Calculated properties

Ta4MoCr (P4/mmm), neutral Mo vacancy, 24-atom cell
functional: r²SCAN+rVV10
average DOS within approximately ±0.4 eV of the Fermi level: 0.915 states/eV per atom

(10-10)-oriented Ti2Co3Si surface (#194), 8.3 Å film
functional: optB88-vdW
remark: doubtful: it includes the strain energy of another functional's geometry
surface energy σ: 2.94 J m-2

InBi2Se4 (#166), 2D sheet, 2 layers
functional: r²SCAN+D3(BJ)
cleavage energy: 0.33 J m-2

IrPt (#129), neutral Va(Pt), 32-atom cell
functional: r²SCAN+D3(BJ)-ATM+SOC
average DOS within approximately ±0.4 eV of the Fermi level: 1.073 states/eV per atom

A15 V3Sb, Sn(Sb), 1 in 8
functional: optB88-vdW
average DOS within approximately ±0.4 eV of the Fermi level: 0.997 states/eV per atom

RbAgZnS2 (#67), neutral Va(Zn), 40-atom cell, from the pure elements
functional: r2SCAN
formation energy E_f: 3.76 eV

In4AlN2As3 (#1), neutral N(i), 30-atom cell
functional: SG4
average DOS within approximately ±0.4 eV of the Fermi level: 0.228 states/eV per atom

Ni3In2 (#194)
functional: MACE-MPA-0 (machine-learned potential)
remark: without LO-TO splitting
maximum zone-center phonon frequency (no LO-TO splitting): 224 cm-1

Al4B3As7 (#44)
functional: HSE06
theoretical widest band gap in the vicinity of the Fermi level: 1.414 eV
theoretical E_LUMO − E_HOMO: 1.414 eV

Ba2Rh (#164)
functional: PET-MAD-S 1.6 (machine-learned potential)
lowest optical-branch frequency at the BZ center (negative for an imaginary mode): 13.90 cm-1

Y4Ru6SiGe9 (#2), close pair
functional: SevenNet-0 (machine-learned potential)
defect–defect interaction energy (negative if attractive): 0.054 eV

(100)-oriented Al5P2Sb3 surface (#119), 8.3 Å film
functional: SevenNet-l3i5 (machine-learned potential)
surface energy σ: 0.58 J m-2